Calculated properties

formula & case & method & remark & result \\
\hline
LaF$_{3}$(0001) & ligand transfer F* + SiCl(CH3)3 → Cl* + SiF(CH3)3, which hands Cl to a top La atom (originally bonded to 9 F), 1.33 nm² cell & r2SCAN+rVV10 & this method missed its lab check on barriers; includes a rearrangement after desorption & overall barrier (largest rise from any state to a later one, desorption included) 0.72 eV \\
F-terminated α-cristobalite SiO$_{2}$(101) (4.9 F nm⁻²) & etch step (*O)3SiF + HF(g) + H2O(g) → (*O)2SiF2 + *OH + H2O(g) (HF breaking the Si-O back bond, with H2O as the proton's relay), 1.63 nm² cell & HSE06-D3(BJ)//r2SCAN+rVV10 with a CCSD(T) cluster correction & r2SCAN+rVV10 missed its lab check on barriers; a better way to the gas may need less; a lower path may exist & overall barrier (largest rise from any state to a later one, desorption included) 1.11 eV \\
Ge(111):H & reaction SiH3(g) + H* → SiH4(g) (abstraction by a radical) at a surface Ge atom, 1.25 nm² cell & RPBE//r2SCAN+rVV10 & r2SCAN+rVV10 missed its lab check on barriers; its electronic state is in doubt; no saddle was found; the barrier from the intact adsorbed state is unknown & overall barrier (largest rise from any state to a later one, desorption included) 0.00 eV \\
hydroxylated ($\bar{1}$11) surface of monoclinic HfO$_{2}$, with 2.3 terminal OH, 2.3 bridging OH and 2.3 H$_{2}$O per nm² & etch step *Hf + *OH + HF(g) + HF(g) → *Hf-F + HF(g) + H2O(g) (HF turning OH into H2O, with a second HF as the proton's relay), 1.31 nm² cell & rev-vdW-DF2//r2SCAN+rVV10 & not checked against measurements; a barrierless path may exist; a better way to the gas may need less; a higher saddle may lie on the way; a lower path may exist; the saddle covers only a later part of the step & overall barrier (largest rise from any state to a later one, desorption included) 1.93 eV \\
silicon (100)-(2×1) with a single hydrogen on each dimer atom & etch step (*Si)SiCl3 + HCl(g) → *SiH + SiCl4(g) (HCl breaking the last Si-Si back bond; once the site has reacted with 2 HCl), 1.18 nm² cell & ωB97M-V//r2SCAN+rVV10 & r2SCAN+rVV10 missed its lab check on barriers; a lower path may exist; includes a rearrangement after desorption; other bonds change too & overall barrier (largest rise from any state to a later one, desorption included) 2.53 eV \\
Ru(0001) with 1.0 F per nm² on its terrace & etch step *Ru + *F → RuF(g) (the Ru is an adatom, and takes F from the terrace), 1.01 nm² cell & RPBE//r2SCAN+rVV10 & not checked against measurements; its electronic state is in doubt; the open-shell product is less sure; the saddle may be that of another motion & overall barrier (largest rise from any state to a later one, desorption included) 4.06 eV \\
inward diffusion of H at the Mo(110) surface & the most weakly bound atom of an adsorbed layer of 14.3 H atoms/nm² (8 per cell), with the others left on the surface, from its most stable site on the surface to that up to 2.15 Å deep & BEEF-vdW on rescaled rev-vdW-DF2 geometries & not checked against measurements; the saddle leads to a state with another adatom moved & overall barrier (without zero-point energy) 1.17 eV \\
Ir(111) with 1.0×10¹⁴ F/cm² on its terrace & etch step *IrF + *F → IrF2(g) (the Ir is an adatom, and takes F from the terrace), 1.02 nm² cell & rev-vdW-DF2//r2SCAN+rVV10 & not checked against measurements; its electronic state is in doubt; the open-shell product is less sure & overall barrier (largest rise from any state to a later one, desorption included) 4.36 eV \\